We ran PBE on B20 CoSi (P213) (+2.4% biaxial strain in the (111) plane) and found that its strain energy Es is 15.77 meV/atom and its mean biaxial stress (tension positive) is 9.136 GPa.
When ordered Zr0.75Hf0.25O2 (Amm2) ((001) in-plane biaxial strain of -1.5%) is calculated with MACE-MPA-0+D3(BJ) (machine-learned potential), the strain energy Es is 8.836 meV/atom and the mean biaxial stress (tension positive) is -8.423 GPa.
When RbKBrI (P4/mmm) (+3.6% (001) biaxial strain, out-of-plane dimension fixed) is calculated with PET-OMAD-S (machine-learned potential), the strain energy Es is 9.786 meV/atom and the mean biaxial stress (tension positive) is 0.921 GPa.
When TiNbAlC (P-3m1) (+1.2% axial strain in the [1-100] direction) is calculated with PET-OMat-S (machine-learned potential), the strain energy Es is 1.632 meV/atom and the axial stress under uniaxial loading (tensile positive) is 2.998 GPa.
When a two-dimensional crystal of Al6Se5S (isotropic in-plane strain of +1%) is calculated with PBEsol, the strain energy Es is 1.442 meV/atom and the average in-plane stress (tensile positive) is 0.925 N/m.
When monoclinic LiBO2 ((001) in-plane biaxial strain of -0.5%) is calculated with PBEsol, the strain energy Es is 0.206 meV/atom and the mean biaxial stress (tension positive) is -0.818 GPa.
We ran SevenNet-0 (machine-learned potential) on HfZr2Ti3N6 (P3m1) ((11-20) in-plane biaxial strain of +0.5%) and found that its strain energy Es is 0.662 meV/atom and its mean biaxial stress (tension positive) is 1.949 GPa.
When Au2Pb (Fd-3m) ((110) in-plane biaxial strain of +1.2%) is calculated with SCAN, the strain energy Es is 1.887 meV/atom and the mean biaxial stress (tension positive) is 1.269 GPa.
We ran PET-OMat-S+D3(BJ) (machine-learned potential) on Li2AsPS6 (Cm) (+2% biaxial strain in the (100) plane) and found that its strain energy Es is 2.121 meV/atom and its mean biaxial stress (tension positive) is 0.849 GPa.
When Ba2PbSnO6 (P4/mmm) (+1% axial strain in the [110] direction) is calculated with PET-OMAD-S (machine-learned potential), the strain energy Es is 0.980 meV/atom and the axial stress under uniaxial loading (tensile positive) is 2.069 GPa.
When ordered Ga0.75Al0.25P (Cm) ((010) in-plane biaxial strain of -2%) is calculated with SevenNet-0 (machine-learned potential), the strain energy Es is 6.349 meV/atom and the mean biaxial stress (tension positive) is -2.503 GPa.
When Fe7Ni (P-6m2) (uniaxial [0001] strain of -3%, laterally clamped) is calculated with EAM (force field), the strain energy Es is 3.981 meV/atom and the axial stress under uniaxial loading (tensile positive) is -4.518 GPa.
We ran PBEsol on a two-dimensional crystal of AlCl3 (isotropic in-plane strain of -1%) and found that its strain energy Es is 1.402 meV/atom and its average in-plane stress (tensile positive) is -0.555 N/m.
We ran MACE-MPA-0+D3(BJ) (machine-learned potential) on WSTe (P-6m2) (uniaxial [11-20] strain of +3.6%, laterally clamped) and found that its strain energy Es is 12.04 meV/atom and its axial stress under uniaxial loading (tensile positive) is 4.944 GPa.
When In2Ga2PSb3 (Amm2) (+0.8% biaxial strain in the (001) plane) is calculated with PBE+D3, the strain energy Es is 0.700 meV/atom and the mean biaxial stress (tension positive) is 0.558 GPa.
When PbSi5N8 (R-3m) ((0001) in-plane biaxial strain of -0.75%) is calculated with GFN1-xTB (tight binding), the strain energy Es is 1.612 meV/atom and the mean biaxial stress (tension positive) is -3.587 GPa.